Simulation summary

With ωB97M-V//r2SCAN+rVV10, we obtain for the reaction O-H* + Si(nPr)Cl3 → O-Si(nPr)Cl2* + HCl (Si(nPr)Cl3 = trichloro(propyl)silane) on amorphous HfO<sub>2</sub> with 6.7×10¹⁴ OH/cm² (surface cell area 1.19 nm²) (remark: not checked against measurements; one patch of a glass that a learned potential made; other bonds change too) a ΔE, separated reactants → adsorbed products of -1.20 eV, a net reaction energy with reactants and products at infinite separation of -0.92 eV and an E<sub>des</sub> of the gaseous product of 0.27 eV.